Calculated properties

DFT-r2SCAN gives monoclinic CrFeV6 in C2/m a states at the Fermi level of 0.79 per eV per atom.
DFT-r2SCAN predicts that hexagonal In2Pd6Te in P-62m has a states at the Fermi level of 0.22 per eV per atom.